Crystal, Space group, Theory, Result
NaAcBe2H8, P-3, r2SCAN shifted to the HSE06 gap, refractive index at long wavelengths 1.82; electronic permittivity 3.30; refractive index at 589 nm 1.86; birefringence at long wavelengths 0.016; birefringence at 589 nm 0.022; Abbe number 25
MgTiZnGa, Pmmm, r²SCAN, bulk modulus 90 GPa
NiZnGa, Pmmm, r²SCAN, volume 14.8 Å³/atom
Ca5SnBr12, C2/m, r2SCAN+rVV10, volume 32.5 Å³/atom
La2C2Se, C2/c, r²SCAN, unscreened plasma energy of free electrons 1.85 eV; least unscreened plasma energy over polarisations 0.84 eV; lowest plasmon 2.31 eV; width of clear window above plasmon 0.00 eV; plasmonic quality −ε1/ε2 at 633 nm 0.27; sunlight absorbed by an opaque piece 54 %
BaSi(PO4)2, R-3m, r²SCAN, electron mass (in the ab plane) 0.78 m_e; electron mass (along c) 0.57 m_e
BaSrCa2Zn, P4/mmm, r²SCAN, magnetisation 0.014 T; spin polarisation at Fermi level 31 %
Zr3Ir7Si4, C2/m, r²SCAN, energy of formation -1.04 eV/atom